{"formula": "indium(II) oxide (InO)", "sg": "I4/mmm", "case": "(101) facet, O termination above In", "xc": "r²SCAN", "outward shift δz of outer O atoms with respect to mid-slab [Å]": -0.07}
{"formula": "calcium metaniobate (CaNb2O6)", "sg": "C2/m", "case": "(001) facet, a half-occupied layer of Ca termination above O", "xc": "r²SCAN", "outward shift δz of outer Ca atoms with respect to mid-slab [Å]": -0.47}
{"formula": "potassium hafnium fluoride (K2HfF6)", "sg": "Fm-3m", "case": "(111) facet, KF3 termination above Hf", "xc": "r²SCAN", "outward shift δz of outer F atoms with respect to mid-slab [Å]": -0.06, "outward shift δz of outer K atoms with respect to mid-slab [Å]": -0.33}
{"formula": "CrSn2", "sg": "Fddd", "case": "(010) surface, ending in Sn over Cr2Sn2", "xc": "r²SCAN", "outward shift δz of outer Sn atoms with respect to mid-slab [Å]": -0.04}
{"formula": "CrSb2", "sg": "Pnnm", "case": "(101) surface, ending in Sb over Cr", "xc": "r²SCAN", "outward shift δz of outer Sb atoms with respect to mid-slab [Å]": -0.16}
{"formula": "L21 AlFeCo2(111) slab", "case": "a half-occupied layer of Fe termination above Co", "xc": "r²SCAN", "outward shift δz of outer Fe atoms with respect to mid-slab [Å]": -0.18}
{"formula": "Ba2CoAuN", "sg": "P4/mmm", "case": "(110) surface, ending in half a plane of Ba over CoAuN", "xc": "r²SCAN", "outward shift δz of outer Ba atoms with respect to mid-slab [Å]": -0.22}
{"formula": "Mn3Ba2Sb2O2(101) slab", "sg": "I4/mmm", "case": "a half-occupied layer of MnO termination above Sb", "xc": "r²SCAN", "outward shift δz of outer Mn atoms with respect to mid-slab [Å]": -0.36, "outward shift δz of outer O atoms with respect to mid-slab [Å]": -0.35}
{"formula": "Cs2KTbCl6", "sg": "Fm-3m", "case": "(100) surface, ending in half a plane of Cs over Cl", "xc": "r²SCAN+rVV10", "outward shift δz of outer Cs atoms with respect to mid-slab [Å]": -0.75}
{"formula": "CrTiC(10-10) slab", "sg": "P-62m", "case": "Ti termination above C", "xc": "r²SCAN", "outward shift δz of outer Ti atoms with respect to mid-slab [Å]": -0.14}
{"formula": "strontium bismuth tantalum oxide (SrBi2Ta2O9)", "sg": "Aea2", "case": "(100) facet, a half-occupied layer of O termination above SrBi2Ta2O3", "xc": "r²SCAN", "outward shift δz of outer O atoms with respect to mid-slab [Å]": -0.18}
{"formula": "Sc4SbTe3(100) slab", "sg": "I4/mmm", "case": "Sc4SbTe3 termination above Sc4SbTe3", "xc": "r²SCAN+rVV10", "outward shift δz of outer Sc atoms with respect to mid-slab [Å]": -0.18, "outward shift δz of outer Te atoms with respect to mid-slab [Å]": 0.19, "outward shift δz of outer Sb atoms with respect to mid-slab [Å]": 0.19}
{"formula": "Co5Si(102) slab", "sg": "Pmmn", "case": "Co5Si termination above Co5Si", "xc": "r²SCAN", "outward shift δz of outer Si atoms with respect to mid-slab [Å]": 0.04, "outward shift δz of outer Co atoms with respect to mid-slab [Å]": -0.07}
{"formula": "GaCoPr(100) slab", "sg": "Pnma", "case": "Pr termination above Co", "xc": "r²SCAN", "outward shift δz of outer Pr atoms with respect to mid-slab [Å]": -0.15}
{"formula": "Ta2Se(001) slab", "sg": "P4/nmm", "case": "Se termination above Ta", "xc": "r²SCAN+rVV10", "outward shift δz of outer Se atoms with respect to mid-slab [Å]": 0.03}
{"formula": "CuAlGeSe4", "sg": "I-4", "case": "(110) surface, ending in half a plane of AlSe2 over Se", "xc": "r²SCAN", "outward shift δz of outer Se atoms with respect to mid-slab [Å]": -0.02, "outward shift δz of outer Al atoms with respect to mid-slab [Å]": -0.72}